First-principles data

With r2SCAN, we obtain for layered perovskite Sr2VO4 (+1.5% biaxial strain parallel to (110)) an out-of-plane strain normal to (110) of -0.935 %.
With PBE, we obtain for Cr3Mn3Zn2C2 (space group #115) (-0.75% biaxial strain parallel to (110)) an out-of-plane strain normal to (110) of 0.705 %.
Calculations on NbZrSi2O8 (space group #119) (+1.5% biaxial strain parallel to (110)) with PBEsol yield an out-of-plane strain normal to (110) of -1.962 %.
With PBEsol, we obtain for Pb2HfNbO6 (space group #123) (+2.4% biaxial strain parallel to (110)) an out-of-plane strain normal to (110) of -1.436 %.
Calculations on BaCaTi2O6 (space group P4/mmm) (+3% biaxial strain in the (110) plane) with r2SCAN yield an out-of-plane strain normal to (110) of -1.732 %.
Calculations on Mn2FeCo (space group #99) (-0.75% biaxial strain parallel to (110)) with PBE yield an out-of-plane strain normal to (110) of 0.502 %.
Calculations on AlBN2 (space group #115) (+2% biaxial strain parallel to (110)) with PBEsol yield an out-of-plane strain normal to (110) of -1.944 %.
With PBEsol, we obtain for FeNiB2 (space group #119) (-1.5% biaxial strain parallel to (110)) an out-of-plane strain normal to (110) of 1.125 %.